{"compound": "elemental silicon", "system": "substitutional gold adjacent to substitutional gallium (Au_Si–Ga_Si), spin-polarized, total moment 2 μB at charge state 0 and 1 μB at charge state -1", "method": "HISS", "remark": "the spin is unsure; this method missed its lab check", "(0/1-) CTL above the VBM [eV]": 0.83, "(0/1-) CTL below the CBM [eV]": 0.59}
{"compound": "aluminium arsenide", "system": "substitutional germanium impurity at the aluminum site (Ge_Al), spin-polarized, total moment 0 μB at charge state +1 and 1 μB at charge state 0", "method": "r²SCAN", "remark": "this method missed its lab check", "(1+/0) CTL above the VBM [eV]": 1.57, "(1+/0) CTL below the CBM [eV]": 0.24}
{"compound": "ferroelectric LiTaO3", "space_group": "R3c", "system": "Sc on Li's site", "method": "DD-RSH-CAM", "remark": "less sure for a partly filled d or f shell", "(2+/1+) CTL above the VBM [eV]": 5.94, "(2+/1+) CTL below the CBM [eV]": 0.60}
{"compound": "Al7BN8", "space_group": "Cm, No. 8", "system": "substitutional palladium impurity at the boron site (Pd_B), alloy with ordered site occupancies", "method": "r²SCAN with HSE06 band edges", "remark": "less sure for a partly filled d or f shell; the host's gap may be too narrow", "(1+/0) CTL above the VBM [eV]": 1.27, "(1+/0) CTL below the CBM [eV]": 3.81, "(0/1-) CTL above the VBM [eV]": 2.16, "(0/1-) CTL below the CBM [eV]": 2.92, "(1-/2-) CTL above the VBM [eV]": 3.06, "(1-/2-) CTL below the CBM [eV]": 2.02}
{"compound": "lead zirconate titanate 50/50", "space_group": "R3m, No. 160", "system": "substitutional vanadium impurity at the titanium site", "method": "HSE06", "remark": "less sure for a partly filled d or f shell; the host's gap is unsure; this method missed its lab check", "(1+/0) CTL above the VBM [eV]": 1.53, "(1+/0) CTL below the CBM [eV]": 2.39, "(0/1-) CTL above the VBM [eV]": 2.22, "(0/1-) CTL below the CBM [eV]": 1.70}
{"compound": "Aurivillius-phase strontium bismuth tantalum oxide", "space_group": "Cmc2_1, No. 36", "system": "substitutional copper impurity at the bismuth site (Cu_Bi)", "method": "G0W0 from r²SCAN + r²SCAN relaxation energies", "remark": "less sure for a partly filled d or f shell; the host's gap is unsure; a doubtful quasiparticle; not converged with the cell's size; not checked against measurements", "(1-/2-) CTL above the VBM [eV]": 4.24}
{"compound": "an extra Co atom in amorphous ZnSnO3", "system": "mean over cells' lowest sites", "method": "HSE06 on r²SCAN geometries", "remark": "not checked against measurements; a learned potential made the glass; charge or spin leaves the guest in some cells; an electronic state is unsure; this method may prefer other sites", "(3+/2+) CTL above the VBM [eV]": 1.18}
{"compound": "indium mononitride", "system": "substitutional rhenium impurity at the indium site (Re_In)", "method": "r²SCAN with HSE06 band edges + a hydrogenic model with r²SCAN's band mass", "remark": "an unsure finite-size correction; spin-orbit coupling matters here, and is left out; less sure for a partly filled d or f shell; this method missed its lab check", "(4+/3+) CTL above the VBM [eV]": 0.59, "(4+/3+) CTL below the CBM [eV]": 0.09, "(3+/2+) CTL above the VBM [eV]": 0.63, "(3+/2+) CTL below the CBM [eV]": 0.05, "(2+/1+) CTL above the VBM [eV]": 0.66, "(2+/1+) CTL below the CBM [eV]": 0.02}
{"compound": "alpha-Al2O3", "space_group": "R-3c", "system": "Ag on Al's site, net spin 1 μB at charge +1 and 2 μB at charge 0", "method": "HISS", "remark": "this method missed its lab check", "(1+/0) CTL above the VBM [eV]": 1.67, "(1+/0) CTL below the CBM [eV]": 7.78}
{"compound": "cristobalite-like germanium(IV) selenide", "space_group": "I-42d, No. 122", "system": "substitutional platinum impurity at the germanium site (Pt_Ge)", "method": "G0W0 from r²SCAN + r²SCAN+rVV10 relaxation energies", "remark": "spin-orbit coupling matters here, and is left out; less sure for a partly filled d or f shell; a lower state may be missing; not converged with the cell's size; not checked against measurements", "(1+/0) CTL above the VBM [eV]": 0.46, "(0/1-) CTL above the VBM [eV]": 1.13}
{"compound": "zinc-blende boron monoarsenide", "system": "substitutional manganese impurity at the boron site (Mn_B), most favourable atomic arrangement for each defect charge", "method": "r²SCAN", "remark": "one charge would lose its carrier to a band; not checked against measurements", "(1+/0) CTL above the VBM [eV]": -0.02, "pressure derivative of the (+1/0) level position above the valence-band maximum [meV/GPa]": 4, "pressure coefficient of the depth of the (+1/0) charge transition level below the conduction band edge [meV/GPa]": -11}
{"compound": "β-trisilicon tetranitride", "system": "substitutional boron impurity at the silicon site adjacent to a silicon-on-nitrogen antisite defect (B_Si–Si_N), on N bonded to 3 Si at 1.73 Å on average, magnetization 1 μB per cell at charge +1 and 0 μB per cell at charge 0", "method": "DD-r²SCAN", "remark": "the same atoms are lower as another defect", "(1+/0) CTL above the VBM [eV]": 2.26, "(1+/0) CTL below the CBM [eV]": 4.69}
{"compound": "beta-Ga2O3", "space_group": "C2/m", "system": "Ca on Ga's site next to Mg on Ga's site, in its lowest form at each charge", "method": "HSE06", "remark": "the pair may not be bound; not checked against measurements", "(1-/2-) CTL above the VBM [eV]": 1.15, "pressure derivative of the (-1/-2) level position above the valence-band maximum [meV/GPa]": -2, "pressure coefficient of the depth of the (-1/-2) charge transition level below the conduction band edge [meV/GPa]": 49}
{"compound": "hafnium zirconate", "space_group": "Pc, No. 7", "system": "substitutional tantalum impurity at the hafnium site adjacent to a native oxygen interstitial (Ta_Hf–O_i), ordered alloy, lowest-energy configuration for each charge state", "method": "DD-r²SCAN", "remark": "not checked against measurements", "(1-/2-) CTL above the VBM [eV]": 5.29, "pressure derivative of the (-1/-2) level position above the valence-band maximum [meV/GPa]": 24, "pressure coefficient of the depth of the (-1/-2) charge transition level below the conduction band edge [meV/GPa]": -11}
{"compound": "gallium monophosphide", "system": "substitutional iridium impurity at the gallium site (Ir_Ga), spin-polarized, total moment 3 μB at charge state -1 and 2 μB at charge state -2", "method": "HISS", "remark": "the spin is unsure; this method missed its lab check", "(1-/2-) CTL above the VBM [eV]": 2.14, "(1-/2-) CTL below the CBM [eV]": 0.40}
{"compound": "gallium mononitride", "system": "substitutional iron impurity at the gallium site adjacent to a nitrogen-site vacancy (Fe_Ga–V_N), spin-polarized, total moment 5 μB at charge state +1 and 4 μB at charge state 0", "method": "r²SCAN", "remark": "this method missed its lab check", "(1+/0) CTL above the VBM [eV]": 1.18, "(1+/0) CTL below the CBM [eV]": 1.19}